Calculations on aqueous Nb-O scission with the HF/H₃O⁺ pair as the etchant (NbO(OH)₂-ONbO(OH)₂ cluster for Nb₂O₅) (3 further explicit waters, etchant at 1 mol/L, its parts already together, a path on which the metal first binds the new group) with ωB97M-V/SMD//B3LYP-D4 (remark: this method missed its lab check; the metal has fewer neighbors than in many solids, so may react far more easily than its film; the metal may hold too few waters; ωB97M-V's barriers on metals are below measured ones; forms with a further bridge, which can be much lower, were left out) yield an in vacuo electronic energy contribution to the free energy of activation at 25 °C of -0.8 kJ mol⁻¹, an implicit solvation contribution to the free energy barrier at 25 °C of 51.4 kJ mol⁻¹, a ZPE part of the Gibbs barrier (25 °C) of -10.2 kJ mol⁻¹, a finite-temperature enthalpy correction to the Gibbs free energy barrier (without ZPVE) at 25 °C of 0.2 kJ mol⁻¹ and a ΔG‡ − ΔH‡ at 25 °C (entropic term, −TΔS‡) of -1.9 kJ mol⁻¹. With HSE06-D3(BJ)//r²SCAN+rVV10 with a CCSD(T) cluster correction, we obtain for the etch step (*Ge)SiH3 + HCl(g) → *GeH + SiH3Cl(g) (HCl breaking the last Si-Ge back bond) on Ge(111):H (1 H per top Ge) (1.25 nm² cell) (remark: not checked against measurements) an E_ads of the reactant (negative if bound) of -0.18 eV, an energy of the separated products relative to the separated reactants of -0.40 eV, an adsorbed product complex energy with respect to the isolated reactants of -0.66 eV and a desorption energy E_des of the volatile product of 0.26 eV. With PBE0-D4//rev-vdW-DF2, we obtain for solid Rh(C9H15O2)3 (C9H15O2 has SMILES CCCCC(C(C)=O)=C(C)[O-]) (molecular crystal, space group P-1, 2 formula units per primitive cell, hypothetical packing copied from the Co analogue) (remark: the same calculation in rev-vdW-DF2 missed its lab check on differences between like compounds) a ΔE_sub (static, no vibrations) of 173.5 kJ mol⁻¹, a sublimation enthalpy at 298 K from the static energy with a −2RT correction of 168.6 kJ mol⁻¹ and a D4 dispersion correction to the static sublimation energy of 202.1 kJ mol⁻¹. With LAK on r²SCAN geometries, we obtain for a Ga atom (bonded to 4 O; 2.48 Å from the defect) at interstitial H (charge +1; as a hydroxyl; nearest metals Ga at 2.4 Å, Ga at 2.5 Å, In at 2.6 Å, Ga at 2.9 Å and In at 3.3 Å) in amorphous oxide of In and Ga in the atomic ratio 1:2 (remark: such values missed their lab check; a learned potential made the glass; includes a lasting rearrangement of the glass) a ⁷¹Ga C_Q of 24.3 MHz.